| formula | symmetry | case | theory | remark | substitution energy [eV] |
|---|---|---|---|---|---|
| V3TiO8 | Cmmm, no. 65 | P_O defect (site 3 of 3), 1-in-16 replacement | DFT (r2SCAN) | doubtful | 5.46 |
| Al5InN6 | P3m1, no. 156 | Ge_Al defect (site 1 of 5), 1-in-20 replacement | DFT (PBE) | doubtful: it includes the strain energy of another functional's geometry | 3.38 |